Relaxed structures from a DFT study of the reaction N-SiH2(NEt2)* + NH2 → N-SiH(NH2)(NEt2)* + H (ligand's substitution by a radical; following N-H* + SiH2(NEt2)2 → N-SiH2(NEt2)* + HNEt2; the grafted Si is bonded to one NH of the surface) on β-Si3N4(0001) with 6.0 NH2 and 6.0 NH per nm²

They can include metastable forms and reference structures, such as a clean host or a free molecule. Learned potentials proposed many of the starting structures, and made any amorphous part.

A slab (C4H57N71Si46), relaxed in r2SCAN+rVV10 with the first 60 atoms held:
178
Lattice="13.1581 0 0 -6.5791 11.3953 0 0 0 27.5" pbc="T T F"
H 10.907 0.976 6
H 6.859 1.361 6
H 1.971 1.461 6
H 4.328 4.775 6
H 0.28 5.159 6
H 8.55 5.26 6
H -2.251 8.573 6
H 6.859 8.958 6
H 1.971 9.058 6
H 4.546 1.866 6.36
H -0.657 2.727 6.36
H 9.269 3.005 6.359
H -2.033 5.664 6.36
H 5.922 6.525 6.36
H 2.689 6.803 6.359
H 4.546 9.463 6.36
H -0.657 10.323 6.36
H -3.89 10.602 6.359
N 8.772 0 7.197
Si 10.487 0.212 7.197
Si 7.731 1.379 7.197
Si 1.52 2.207 7.197
N -0.203 2.392 7.197
N 4.609 2.426 7.197
N 8.752 2.779 7.197
N 2.193 3.798 7.197
Si 3.908 4.011 7.197
Si 1.152 5.177 7.197
Si 8.099 6.006 7.197
N -1.97 6.225 7.197
N 6.376 6.191 7.197
N 2.173 6.577 7.197
N -4.386 7.597 7.197
Si -2.672 7.809 7.197
Si 7.731 8.975 7.197
Si 1.52 9.804 7.197
N -0.203 9.989 7.197
N 4.609 10.023 7.197
N -4.406 10.375 7.197
N 4.386 0 8.649
N 10.985 1.02 8.649
N 1.97 1.372 8.649
N 6.783 1.406 8.649
Si 5.059 1.591 8.649
Si -1.152 2.42 8.649
Si 9.251 3.586 8.649
N -2.193 3.799 8.649
N 4.406 4.818 8.649
N 0.203 5.205 8.649
N 8.549 5.171 8.649
Si -1.52 5.389 8.649
Si 5.427 6.218 8.649
Si 2.672 7.384 8.649
N 4.386 7.597 8.649
N -2.173 8.617 8.649
N 1.97 8.969 8.649
N 6.782 9.003 8.649
Si 5.059 9.188 8.649
Si -1.152 10.017 8.649
Si -3.908 11.183 8.649
Si 10.492 0.201 10.102
Si 7.738 1.389 10.102
Si 1.506 2.208 10.102
N -0.218 2.393 10.095
N 4.617 2.413 10.095
N 8.761 2.792 10.095
N 2.193 3.799 10.132
Si 3.914 3.998 10.101
Si 1.159 5.189 10.101
Si 8.086 6.006 10.102
N -1.961 6.212 10.095
N 6.361 6.19 10.094
N 2.182 6.59 10.094
N -4.386 7.597 10.131
Si -2.665 7.797 10.102
Si 7.738 8.987 10.101
Si 1.504 9.803 10.104
N -0.22 9.989 10.094
N 4.617 10.009 10.095
N -4.4 10.39 10.095
N 2.193 11.393 10.131
N 4.382 0.002 11.647
N 10.991 1.003 11.555
N 1.952 1.377 11.557
N 6.795 1.422 11.555
Si 5.076 1.587 11.557
Si -1.162 2.408 11.557
Si 9.248 3.602 11.556
N -2.191 3.799 11.649
N 4.413 4.799 11.556
N 0.217 5.221 11.557
N 8.534 5.176 11.556
Si -1.504 5.386 11.557
Si 5.418 6.205 11.555
Si 2.669 7.4 11.553
N -2.17 8.601 11.555
N 1.945 8.968 11.562
N 6.794 9.015 11.556
Si 5.075 9.184 11.554
Si -1.166 10.008 11.555
Si -3.914 11.199 11.556
N 4.388 7.596 11.651
N -0.155 2.419 12.938
N 4.572 2.451 12.943
N 8.752 2.729 12.938
N 6.426 6.218 12.936
N -2.016 6.253 12.938
N 2.198 6.505 12.938
N -0.164 10.028 12.934
N 4.561 10.052 12.935
N -4.409 10.323 12.939
Si 10.474 0.232 13.02
Si 7.723 1.366 13.02
Si 1.539 2.206 13.022
Si 3.903 4.019 13.019
Si 1.146 5.153 13.019
Si 8.121 6.007 13.02
Si -2.679 7.826 13.02
Si 7.723 8.959 13.018
Si 1.528 9.816 13.024
N 8.771 0.003 13.169
N 2.198 3.795 13.184
N -4.385 7.598 13.185
H 4.164 1.818 13.63
H 9.506 2.683 13.623
H -0.5 3.086 13.627
H -2.429 5.621 13.623
H 2.988 6.395 13.578
H 6.085 6.892 13.62
H 4.164 9.418 13.624
H -3.652 10.281 13.621
H -0.511 10.691 13.625
H 1.902 7.927 14.235
N 10.911 1.127 14.429
N 6.741 1.289 14.439
N 2.101 1.376 14.432
N 4.339 4.937 14.42
N 0.144 5.092 14.425
N 8.679 5.178 14.428
N -2.243 8.728 14.426
N 2.012 8.929 14.414
N 6.717 8.893 14.432
H 1.787 0.427 14.572
H 11.89 1.327 14.571
H 6.089 2.04 14.611
H 8.373 4.226 14.569
H 5.321 5.123 14.566
H -0.523 5.84 14.551
H -1.265 8.92 14.595
H 6.08 9.666 14.567
H 10.471 0.792 15.276
H 7.25 1.034 15.275
H 2.042 1.915 15.284
H 3.882 4.651 15.275
H 0.642 4.894 15.282
H 8.632 5.715 15.282
H -2.708 8.431 15.273
H 7.235 8.702 15.28
H 4.057 7.904 16.069
Si 2.14 9.328 16.07
H 2.504 10.769 16.192
H -1.197 10.995 16.153
H 0.464 7.243 16.415
N 3.284 8.185 16.654
H -0.988 7.991 17.034
N 0.731 9.203 17.045
C 0.092 7.904 17.205
C -1.255 10.726 17.209
H -1.988 9.924 17.313
H 3.524 8.14 17.631
C 0.114 10.317 17.747
H 0.795 11.17 17.676
H 4.943 0.191 17.763
H -0.178 6.292 18.627
C 0.342 7.251 18.56
H 1.409 7.075 18.703
H 0.028 10.091 18.818
H -0.014 7.878 19.379

A slab (C4H57N71Si46), relaxed in r2SCAN+rVV10 with the first 60 atoms held:
178
Lattice="13.1581 0 0 -6.5791 11.3953 0 0 0 27.5" pbc="T T F"
H 10.907 0.976 6
H 6.859 1.361 6
H 1.971 1.461 6
H 4.328 4.775 6
H 0.28 5.159 6
H 8.55 5.26 6
H -2.251 8.573 6
H 6.859 8.958 6
H 1.971 9.058 6
H 4.546 1.866 6.36
H -0.657 2.727 6.36
H 9.269 3.005 6.359
H -2.033 5.664 6.36
H 5.922 6.525 6.36
H 2.689 6.803 6.359
H 4.546 9.463 6.36
H -0.657 10.323 6.36
H -3.89 10.602 6.359
N 8.772 0 7.197
Si 10.487 0.212 7.197
Si 7.731 1.379 7.197
Si 1.52 2.207 7.197
N -0.203 2.392 7.197
N 4.609 2.426 7.197
N 8.752 2.779 7.197
N 2.193 3.798 7.197
Si 3.908 4.011 7.197
Si 1.152 5.177 7.197
Si 8.099 6.006 7.197
N -1.97 6.225 7.197
N 6.376 6.191 7.197
N 2.173 6.577 7.197
N -4.386 7.597 7.197
Si -2.672 7.809 7.197
Si 7.731 8.975 7.197
Si 1.52 9.804 7.197
N -0.203 9.989 7.197
N 4.609 10.023 7.197
N -4.406 10.375 7.197
N 4.386 0 8.649
N 10.985 1.02 8.649
N 1.97 1.372 8.649
N 6.783 1.406 8.649
Si 5.059 1.591 8.649
Si -1.152 2.42 8.649
Si 9.251 3.586 8.649
N -2.193 3.799 8.649
N 4.406 4.818 8.649
N 0.203 5.205 8.649
N 8.549 5.171 8.649
Si -1.52 5.389 8.649
Si 5.427 6.218 8.649
Si 2.672 7.384 8.649
N 4.386 7.597 8.649
N -2.173 8.617 8.649
N 1.97 8.969 8.649
N 6.782 9.003 8.649
Si 5.059 9.188 8.649
Si -1.152 10.017 8.649
Si -3.908 11.183 8.649
Si 10.492 0.202 10.101
Si 7.738 1.389 10.103
Si 1.506 2.208 10.102
N -0.218 2.393 10.094
N 4.619 2.413 10.097
N 8.759 2.792 10.095
N 2.193 3.799 10.132
Si 3.914 3.998 10.102
Si 1.159 5.189 10.102
Si 8.085 6.005 10.102
N -1.962 6.211 10.094
N 6.36 6.19 10.095
N 2.181 6.591 10.094
N -4.386 7.595 10.13
Si -2.665 7.797 10.101
Si 7.74 8.986 10.101
Si 1.505 9.803 10.103
N -0.22 9.988 10.094
N 4.617 10.011 10.094
N -4.398 10.389 10.095
N 2.193 11.394 10.13
N 4.385 0.001 11.65
N 10.99 1.006 11.552
N 1.952 1.376 11.557
N 6.797 1.417 11.557
Si 5.079 1.587 11.559
Si -1.163 2.411 11.554
Si 9.243 3.599 11.559
N 10.962 3.798 11.648
N 4.41 4.802 11.557
N 0.214 5.219 11.556
N 8.527 5.173 11.557
Si -1.507 5.384 11.555
Si 5.417 6.207 11.556
Si 2.669 7.402 11.554
N -2.171 8.6 11.556
N 1.949 8.972 11.56
N 6.796 9.013 11.554
Si 5.078 9.186 11.551
Si -1.165 10.006 11.555
Si -3.912 11.198 11.557
N 4.387 7.599 11.652
N -0.155 2.428 12.934
N 4.573 2.455 12.944
N 8.747 2.725 12.941
N -2.024 6.248 12.935
N 6.417 6.214 12.942
N 2.188 6.507 12.932
N -0.158 10.023 12.933
N 4.574 10.061 12.929
N -4.407 10.32 12.939
Si 10.481 0.237 13.019
Si 7.723 1.359 13.026
Si 1.538 2.206 13.02
Si 3.899 4.022 13.018
Si 1.143 5.153 13.018
Si 8.113 6.003 13.022
Si -2.688 7.821 13.015
Si 7.721 8.959 13.02
Si 1.535 9.814 13.025
N 2.196 3.794 13.183
N 8.766 7.594 13.184
N 2.201 11.394 13.181
H 4.17 1.822 13.633
H 9.502 2.68 13.626
H -0.495 3.101 13.621
H -2.438 5.615 13.618
H 2.959 6.432 13.596
H 6.079 6.894 13.622
H 4.24 9.425 13.646
H -3.652 10.277 13.623
H -0.5 10.699 13.616
H 1.726 7.939 14.317
N 10.918 1.151 14.419
N 6.737 1.258 14.436
N 2.094 1.375 14.43
N 4.332 4.927 14.439
N 0.146 5.103 14.428
N 8.674 5.175 14.43
N -2.234 8.721 14.42
N 1.968 8.923 14.432
N 6.72 8.89 14.431
H 11.9 1.36 14.533
H -0.522 5.855 14.531
H -1.246 8.91 14.518
H 1.782 0.423 14.559
H 6.093 2.005 14.645
H 8.37 4.222 14.572
H 5.321 5.106 14.56
H 6.092 9.662 14.604
H 10.527 0.77 15.27
H 7.219 0.917 15.257
H 2.005 1.909 15.284
H 3.936 4.526 15.28
H 0.664 4.968 15.286
H 8.633 5.712 15.284
H -2.626 8.372 15.284
H 7.219 8.638 15.273
H 3.879 10.039 15.892
Si 2.588 9.291 15.972
H -0.184 9.803 16.031
H 3.319 7.047 16.194
N 2.778 7.735 16.706
H 8.905 1.642 16.768
N 1.609 10.351 16.909
C 0.168 10.147 17.006
H -0.328 11.109 17.177
C 8.493 1.299 17.72
H 7.421 1.509 17.718
H 3.02 7.695 17.685
H 0.162 8.164 17.868
H 3.28 11.054 17.926
C 2.196 11.209 17.93
H -1.348 9.063 18.111
C -0.259 9.149 18.079
H 8.942 1.892 18.52
H 1.853 10.912 18.931
H 0.076 9.459 19.071
